First-principles data

SiO$_{2}$/Si$_{3}$N$_{4}$ interface, N atom (bonded to 3 Si at 1.70 to 1.82 Å; 5.8 Å into the amorphous Si3N4 from the interface) in a stack
functional: HSE06
remark: one small model of the interface
intrinsic-atomic-orbital (IAO) charge of N (ground state): -1.08 e

amorphous Al2O3 on amorphous Si3N4, N atom (bonded to 4 Si at 1.82 to 1.94 Å; 4.4 Å into the amorphous Si3N4 from the interface) in a stack
functional: HSE06
remark: one small model of the interface
intrinsic-atomic-orbital (IAO) charge of N (ground state): -1.03 e

Si$_{3}$N$_{4}$ on polar-face GaN, N atom (bonded to 2 Si at 1.74 to 1.78 Å and 1 Ga at 1.83 Å; 3.0 Å from the defect's centre; 1.1 Å into the amorphous Si3N4 from the interface at the Ga face (0001) of GaN) at an N vacancy (charge +3; 1.4 Å into the GaN from the interface at the Ga face (0001) of GaN) in a stack
functional: HSE06
remark: one small model of the interface
intrinsic-atomic-orbital (IAO) charge of N (ground state): -1.02 e